Computed values

Task: estimate the optB88-vdW result for rhombohedral WSi₄C₅ [R3m, No. 160] (remark: doubtful: the cell's symmetry or starting geometry may have kept it from a lower structure).
Answer: D(E) averaged from about 0.4 eV below to about 0.4 eV above E_F 0.256 states/eV per atom

Q: What does MACE-MPA-0+D3(BJ) (machine-learned potential) give for monoclinic strontium metatantalate(010) [C2/m, No. 12] (7.7 Å thin film)?
A: The γ_surf is 1.00 J m⁻².

Q: What does SevenNet-l3i5 (machine-learned potential) give for tetragonal BaPd₂Ag₄ [I4/mmm, No. 139]?
A: The wavenumber of the lowest-lying optical phonon at the Brillouin zone centre (negative if imaginary) is 64.22 cm-1.

Q: What does DFT-r2SCAN give for Ti substituting for Sc (14-fold site) in Mg4Sc3Ag [P4/mmm] (1 in 12)?
A: The spin polarisation in the vicinity of the Fermi level is 6.16 %.